DFT results

crystal, symmetry, functional, ΔE_mix vs. R-3m MgZnO2 and R-3m CdZnO2 [meV/atom]
MgCd3Zn4O8, R-3m, SevenNet-l3i5 (machine-learned potential), 30.66